formula & case & theory & remark & net Ru gain per ALD cycle at a substrate temperature of 100 °C [atoms/nm²] & net Ru gain per ALD cycle at a substrate temperature of 200 °C [atoms/nm²] \\
\hline
Ru growth on Ru(10-15) by thermal ALD with alternating pulses of Ru(acac)3 and O3 & doses: 10 Pa for 2 s then 100 Pa for 10 s, with 5 s purges, acac: acetylacetonate & a mean-field microkinetic model on optB88-vdW//rev-vdW-DF2 (worse than guessing on published processes) & this model missed its lab check; every site acts as a step edge in the model; the precursor already loosens a ligand as it lands; the model has no sink for the precursor's carbon, so any that stays limits growth; saturation is unsure, as dense layers rebuild the surface; no growth of Ru, with solid RuO2 favoured; that may be false, as this functional puts deposition too far uphill & 0.00 & 0.00 \\